Calculations on BeHg3Te4 [P3m1] with r2SCAN+rVV10 (remark: doubtful: the gap is so narrow that the bands may be crossed or inverted) yield a calculated electronic band gap of 0.0 eV.
In the lab, CdS (cubic, F-43m) at ambient pressure shows a band gap of 2.41 eV. With r2SCAN0, we obtain for CdS [P63mc] (at 10 GPa) a calculated electronic band gap of 3.4 eV.
With HSE06, we obtain for RbCa3ZnPAs2 [Pmm2] a calculated electronic band gap of 0.8 eV.
Calculations on Ca2CdNSb [P4/mmm] with HSE12 yield a calculated electronic band gap of 0.0 eV.
Calculations on NiPt2Se6 [R-3] with HSE06+D3(BJ) yield a calculated electronic band gap of 0.0 eV.
With mBEEF, we obtain for MgCu2SiOTe3 [Cm] a calculated electronic band gap of 0.3 eV.
Calculations on Au5Pt [P4/mmm] with MN12-L yield a calculated electronic band gap of 0.0 eV.
With r2SCAN0, we obtain for CsCl3 [R-3m] a calculated electronic band gap of 5.0 eV.
With HSE06, we obtain for Al6N5As [P31m] a calculated electronic band gap of 4.0 eV.
Calculations on Cd5ZnSe3STe2 [Cm] with r2SCAN yield a calculated electronic band gap of 0.9 eV.
Calculations on Ba3Zn3SbAs2H3 [R3] with HSE06 yield a calculated electronic band gap of 1.8 eV.
With LDA (VWN), we obtain for InAl2N3 [P-3m1] a calculated electronic band gap of 2.4 eV.
With HSE12s, we obtain for Cd3AsClI2 [Pm] (in the unit cell of Cd3SbClI2) a calculated electronic band gap of 1.6 eV.
Calculations on ordered Hf0.5Zr0.5S2 [P-3m1] (under biaxial strain of +2.25% in the (0001) plane, other dimensions fixed) with TASK yield a calculated electronic band gap of 1.8 eV.
With PBEsol, we obtain for BeZn3Se2Te2 [Pmm2] (at 4.5 GPa) a calculated electronic band gap of 1.5 eV.
Calculations on AgCu2PS4 [I-42m] with HSE06 yield a calculated electronic band gap of 2.5 eV.
Calculations on Mg2SeTe [P3m1] (-1% biaxial strain in the (0001) plane) with B1WC yield a calculated electronic band gap of 2.6 eV.
Calculations on YSc2Rh3Ni6 [C2/m] with PBEsol+DMFT yield a calculated electronic band gap of 0.0 eV.
When unstrained Nb (Im-3m) is measured, the band gap is 0 eV (a metal, no gap). With HSE03+SOC, we obtain for Nb [Im-3m] (uniaxial strain ∥ [001]: +1.5%) a calculated electronic band gap of 0.0 eV.
With WC, we obtain for HfGeO4 [I41/amd] a calculated electronic band gap of 4.3 eV.
With HSE06, we obtain for LiCdSBr [P3m1] a calculated electronic band gap of 2.7 eV.
Calculations on VFeF6 [R-3] with r2SCAN+rVV10 yield a calculated electronic band gap of 0.3 eV.
Calculations on In2GaN3 [P-3m1] (at 5 GPa) with HSE06 yield a calculated electronic band gap of 1.7 eV.
With HSE06, we obtain for Na2CuAsS4 [I-42m] a calculated electronic band gap of 1.9 eV.